Calculated properties

- BaGe (barium germanide) (P-1, #2): DFT-HSE06 calculated Eg 0.00 eV
- VOCl, nanosheet, biaxial strain ε∥ = +4.8%: DFT-PBEsol electronic density of states near the Fermi level (within about 0.2 eV) 0.774 states/eV per atom, spin polarization around the Fermi energy 99.56 %, highest spin magnetic moment among all atomic sites 1.815 μ_B, E_strained − E_unstrained 46.06 meV atom⁻¹, avg. in-plane σ2D (tension > 0) 7.007 N/m
- Cu3AsTe4 (I-42m, #121): DFT-r2SCAN V/N 26.5 Å^3/atom
- CaCo5 (P6/mmm), +1.2% shear strain between [11-20] and [1-100]: DFT-PBEsol magnetic moment per atom 1.29 μB per atom